Calculated properties

- amorphous InGaZnO4 of low density (5.24 g/cm³), O atom (bonded to 1 Ga and 2 Zn; 3.39 Å from the defect) at an O vacancy holding one H (charge +1; as H on metal; the missing O was bonded to 2 Ga and 1 Zn; nearest metals Ga at 1.8 Å, Ga at 1.9 Å, Zn at 2.6 Å, Zn at 3.0 Å and Zn at 3.2 Å): r2SCAN meta-GGA (remark: such values missed their lab check; a learned potential made the glass) ¹⁷O quadrupolar coupling constant C_Q 4.81 MHz, quadrupole asymmetry parameter η 0.34
- m-HfO2 (010) slab in vacuum (P21/c, 12 cation layers), bare: r2SCAN+rVV10 (remark: the same calculation in HSE06 missed its lab check; the k-mesh can miss a band edge) E_vac − E_VBM(bulk) averaged over both surfaces 8.25 eV
- gaseous In(CF3)3, name: tris(trifluoromethyl)indium: ωB97X-D3(BJ) distance from the indium centre to a ligand carbon atom 2.196 Å, angle C-In-C 120 °
- first-formed intermediate in the aqueous reaction of HF2⁻ with the Y2O3 model cluster YCl2(H2O)-OY(OH)2(H2O) that breaks the yttrium–oxygen bond, 3 further explicit waters, etchant at 1 mol/L, a path on which the metal first binds the new group; at this point: with the bond whole and a new group other than water on the metal: ωB97M-V/SMD//B3LYP-D4 Y-O WBO (bond to leaving group) 0.44, IAO partial charge of the central Y 1.20 e, leaving O atom charge (IAO) -0.82 e, Y–F Wiberg index for the newly created bond 0.59
- Hf0.5Zr0.5O2 (polar orthorhombic Pca2₁) doped with Y on 12.5% of the cation sublattice and charge-balanced by vacancies on 3.12% of O sites, (111) film at 0% biaxial strain, one quasi-random Hf14Zr14Y4O62 cell: r2SCAN+rVV10 mean atomic charge of Y from Bader analysis 2.25 e, mean atomic charge of Hf from Bader analysis 2.72 e, mean atomic charge of Zr from Bader analysis 2.68 e, mean atomic charge of O from Bader analysis -1.37 e
- COH adsorbed on the Co/Si-terminated CoSi(100) surface: optB88-vdW//rev-vdW-DF2 (remark: the same calculation in rev-vdW-DF2 missed its lab check) formation energy referenced to gas-phase CH4, H2O and H2 2.13 eV
- cobalt disilicide, A step (close-packed, with a square microfacet) on the (111) surface, fluorite structure, unreconstructed, terrace ending in a whole Si-Co-Si layer, one layer high, from the vicinal (335) surface with terraces 11.9 Å wide, third lowest-energy edge termination in PBEsol at midway chemical potentials, whose least coordinated atom is Co with 4 neighbours, with 1 fewer Si atom per period than the crystal and its terraces would have: RPBE on rescaled PBEsol geometries (remark: the same calculation in r2SCAN+rVV10 missed its lab check) step energy per repeat unit at the midpoint of the pure-element chemical potential limits 1143 meV, E_step per unit length (μ midway between the pure-element limits) 300.1 meV/Å, step formation energy per period in the Co-rich limit (μ_Co of pure Co) 825 meV, step formation energy per period in the Si-rich limit (μ_Si of pure Si) 1461 meV
- CH2CHCHCH2* → CH2CHCCH2* + H* on Rh(111): r2SCAN+rVV10//rev-vdW-DF2 (remark: the same calculation in rev-vdW-DF2 missed its lab check; the slab's lower magnetic state isn't used) energy barrier for the surface reaction from the adsorbed initial state 0.43 eV, transition-state energy relative to the gas-phase reactant -2.29 eV
- dissociation of Mo((CH3)3CN)2* into Mo((CH3)3CN)* and (CH3)3CN* on Mo(110): harmonic transition-state theory on optB88-vdW//rev-vdW-DF2 (remark: the same calculation in rev-vdW-DF2 missed its lab check on barriers; a bond is so stretched that an adsorbate may be little more than its pieces; a ligand is bound by another atom than usual; the saddle is mainly another motion than the bond's breaking) log10 of the reverse reaction rate per site in s⁻¹ at unit coverages and 300 °C 5.2
- NiSi (Pnma), free-standing 0.84 nm thick (001) film, 12 atomic layers, both faces Si-terminated and cut 0.59 Å above the next Ni layer, with 5.9 O atoms/nm² adsorbed in an ordered layer on the top face: r2SCAN meta-GGA (remark: this method missed its lab check on elements' work functions) average work function of the top and bottom surfaces 4.94 eV
- monoclinic ZrO2 (P21/c), Nb on Zr's site next to interstitial H, charge 0, C1 symmetry, local vibrational mode: the highest of 3, mainly a stretch of Nb-H: r2SCAN meta-GGA H→D isotope shift of the defect's harmonic vibrational frequency -546.8 cm^-1, harmonic H/D frequency ratio with the defect's H replaced by D 1.403
- hexagonal Lu2Ni12As7 (P-6), r2SCAN structure: DFT (PBEsol) Sharvin conductance per unit area through the (0001) plane 0.406 ×10¹⁵ S/m², Sharvin conductance per unit area through the (10-10) plane 0.176 ×10¹⁵ S/m², Sharvin conductance per unit area through the (11-20) plane 0.177 ×10¹⁵ S/m², Sharvin conductance per unit area through the (10-11) plane 0.379 ×10¹⁵ S/m²
- gas-phase reaction Mg(NH2)2 → Mg(NH2) + NH2: ωB97M-V//PBE0-D3(BJ) (remark: not checked against measurements) DH_298 (bond dissociation enthalpy) 359.8 kJ/mol, Gibbs free energy of reaction at 298 K and 1 bar 316 kJ/mol, Gibbs free energy of reaction at 500 K and 1 bar 286 kJ/mol, Gibbs free energy of reaction at 700 K and 1 bar 257 kJ/mol
- cyclo[C(CHCH)CHCHCHCHCH]_ads → cyclo[C(CHC)CHCHCHCHCH]_ads + H_ads at the ruthenium (0001) surface: r2SCAN+rVV10//rev-vdW-DF2 (remark: the same calculation in rev-vdW-DF2 missed its lab check) energy barrier for the surface reaction from the adsorbed initial state 0.35 eV
- HfO2 (polar orthorhombic Pca2₁) doped with In on 6.25% of the cation sublattice and charge-balanced by vacancies on 1.56% of O sites, (111) film at 0% biaxial strain, one quasi-random Hf30In2O63 cell: DFT-LDA (remark: not checked against measurements) average clamped static dielectric constant 20.8, static dielectric constant perpendicular to the film plane at constant strain 20.7, average ion-clamped dielectric constant ε_∞ 5.12, static k value along the long a-axis at fixed strain 18.7, low-frequency dielectric constant along [010], clamped cell 22.6, κ along the polar axis c (static, fixed strain) 21.3
- layered hexagonal AlN doped with 8.33 cat% Ga, held flat, stress-free, one quasi-random Al44Ga4N48 cell: DFT-LDA unit-cell edge length a 3.277 Å, lattice constant c 4.145 Å